Simulation summary

Within dielectric-dependent PBE0, 4H-SiC covered by Si0.9Al0.1O1.19N0.51 (remark: a learned potential made the glass) is found to have a computed Eg of the dielectric of 7.107 eV.
amorphous Y0.6Ga0.4O1.5 on Ge was studied in dielectric-dependent PBE0 (remark: a learned potential made the glass; this method failed its lab check), where its computed Eg of the dielectric equals 5.482 eV.
GaN covered by Sr0.8B0.2O1.1 was studied in dielectric-dependent PBE0 (remark: a learned potential made the glass), where its computed Eg of the dielectric equals 5.118 eV.
4H-SiC covered by Ti0.6Mg0.4O1.6 was studied in dielectric-dependent PBE0 (remark: a learned potential made the glass), where its computed Eg of the dielectric equals 5.182 eV.
Within dielectric-dependent PBE0, 4H-SiC covered by TaO1.52N0.65 (remark: a learned potential made the glass) is found to have a computed Eg of the dielectric of 3.814 eV.
InP covered by Al2O3 was studied in dielectric-dependent PBE0 (remark: a learned potential made the glass; this method failed its lab check), where its computed Eg of the dielectric equals 7.250 eV.
Within dielectric-dependent PBE0, GaN covered by Zn0.9Y0.1O0.64N0.27 (remark: a learned potential made the glass) is found to have a computed Eg of the dielectric of 2.248 eV.
SiGe3 covered by MgO was studied in dielectric-dependent PBE0 (remark: a learned potential made the glass; this method failed its lab check), where its computed Eg of the dielectric equals 5.660 eV.
Within dielectric-dependent PBE0, amorphous Mg0.8Al0.2O0.67N0.29 on GaN (remark: a learned potential made the glass) is found to have a computed Eg of the dielectric of 3.861 eV.
GaN covered by P0.9Hf0.1O2.45 was studied in dielectric-dependent PBE0 (remark: a learned potential made the glass), where its computed Eg of the dielectric equals 9.157 eV.
Within dielectric-dependent PBE0, 3C-SiC covered by Al0.7Ca0.3O1.35 (remark: a learned potential made the glass; this method failed its lab check) is found to have a computed Eg of the dielectric of 6.872 eV.
Within dielectric-dependent PBE0, SiGe covered by Y0.6Ti0.4O1.7 (remark: a learned potential made the glass; this method failed its lab check) is found to have a computed Eg of the dielectric of 5.473 eV.